P21/c NdS2(010) on Fm-3m CaS(100), fit 2; r2SCAN+rVV10 with HSE06 band edges (remark: 4f levels left out); valence offset (film less substrate) 0.750 eV; conduction offset (film less substrate) -1.63 eV
AlInAs2 (100) [P-4m2] [zincblende (110)]/PbS (100) [Fm-3m] heterostructure, fit 4; r2SCAN+rVV10 with HSE06 band edges; valence offset (film less substrate) 0.123 eV; conduction offset (film less substrate) 1.08 eV
Fm-3m Rb2TeCl6(111) on P42/nmc HfO2(101); r2SCAN+rVV10 with HSE06 band edges; valence offset (film less substrate) 0.361 eV; conduction offset (film less substrate) -2.87 eV
Sr2TiO4 (001) [I4/mmm]/BN (100) [F-43m] heterostructure; r2SCAN+rVV10 with HSE06 band edges; valence offset (film less substrate) -1.99 eV; conduction offset (film less substrate) -4.25 eV
GaAs (110) [F-43m]/Si3N4 (10-10) [P63/m] heterostructure; r2SCAN+rVV10 with HSE06 band edges; valence offset (film less substrate) 1.04 eV; conduction offset (film less substrate) -3.45 eV
Cmcm Sr2Ta2O7(010) on P63mc InN(11-20); r2SCAN+rVV10 with HSE06 band edges; valence offset (film less substrate) -2.34 eV; conduction offset (film less substrate) 1.34 eV
Pnma Nd2S3(101) on I4/mmm Bi2O2Se(103); r2SCAN+rVV10 with HSE06 band edges (remark: 4f levels left out); valence offset (film less substrate) 0.662 eV; conduction offset (film less substrate) 1.14 eV
LiBr (100) [Fm-3m]/BaO (100) [Fm-3m] heterostructure; r2SCAN+rVV10 with HSE06 band edges; valence offset (film less substrate) 0.627 eV; conduction offset (film less substrate) 3.53 eV